First-principles data

[rev-vdW-DF2] supported Co cluster (4 atoms) on clean TiO2(110) in the rutile structure, most stable structure located, not reacted with the substrate (remark: the same calculation in r2SCAN+rVV10 missed its lab check; includes a change of depth between the clusters; another search's cluster is lower in this method; depends on the slab's thickness): energy to split into supported clusters of 2 and 2 atoms = 0.79 eV